r2SCAN+rVV10 gives a Ti interstitial defect in cubic In<sub>4</sub>AsP<sub>3</sub> (P-43m) (alloy with an ordered atomic arrangement) (remark: the spin is unsure; a lower state may be missing) an on-site magnetic moment of Ti in the +1 charge state, integrated over the PAW sphere of 1.89 μ_B.

r2SCAN meta-GGA predicts that a Ti interstitial defect in sinoite (disilicon dinitride oxide) (remark: the spin is unsure; a lower state may be missing) has an on-site magnetic moment of Ti in the +2 charge state, integrated over the PAW sphere of 1.69 μ_B, an on-site magnetic moment of Ti in the +1 charge state, integrated over the PAW sphere of 2.16 μ_B, an on-site magnetic moment of Ti in the -1 charge state, integrated over the PAW sphere of 1.91 μ_B and an on-site magnetic moment of Ti in the -3 charge state, integrated over the PAW sphere of 0.69 μ_B.

r2SCAN meta-GGA gives a Ti interstitial defect in bixbyite yttrium sesquioxide (remark: the spin is unsure; a lower state may be missing) an on-site magnetic moment of Ti in the +1 charge state, integrated over the PAW sphere of 1.95 μ_B.

r2SCAN+rVV10 predicts that interstitial Ti in In3AlAs4 (P-43m) (an ordered alloy) (remark: the spin is unsure; a lower state may be missing) has an on-site magnetic moment of Ti in the +1 charge state, integrated over the PAW sphere of 1.88 μ_B.

r2SCAN meta-GGA predicts that a Ti interstitial defect in rhombohedral yttrium oxide fluoride (remark: the spin is unsure; a lower state may be missing) has an on-site magnetic moment of Ti in the +2 charge state, integrated over the PAW sphere of 1.57 μ_B and an on-site magnetic moment of Ti in the +1 charge state, integrated over the PAW sphere of 0.81 μ_B.